First-principles data

compound  case  functional  remark  share of the conduction band edge on W [%]  spin splitting of the conduction band edge (minority minus majority) [eV]
cubic In2O3 (space group Ia-3) in which W replaces 3.12% of the In atoms (9.5×10²⁰ cm⁻³)  charge-neutral periodic doping, site bonded to 6 oxygen atoms, cell fixed to the undoped r2SCAN lattice, dopant site symmetry 2, no spin-orbit interaction  TASK on r2SCAN geometries  not checked against measurements; another form is close in energy, and other methods may prefer it  2.7  0.061
heavily tungsten-doped SnO2 (P42/mnm) with 3.12% tin-site substitution (8.6×10²⁰ cm⁻³)  neutral dopants in a periodic supercell, undoped r2SCAN lattice parameters, without SOC  TASK on r2SCAN geometries  not checked against measurements; dopant states pin the Fermi level, so the carrier count is an estimate  1.0  0.011